{"compound": "bixbyite In2O3", "space_group": "Ia-3", "system": "interstitial H next to interstitial O, charge 0, spin 1/2, about C1 symmetry, nucleus: In with 6 O at 2.13 to 2.26 Å, 2.5 Å from the atom with the most spin", "method": "hybrid DFT (HSE06)", "remark": "this charge is never the stable one; the isotropic part lacks core polarization", "¹¹⁵In isotropic hyperfine constant [MHz]": -109, "¹¹⁵In anisotropic HF coupling A_aniso (A∥ = A_iso + 2A_aniso) [MHz]": -2.43}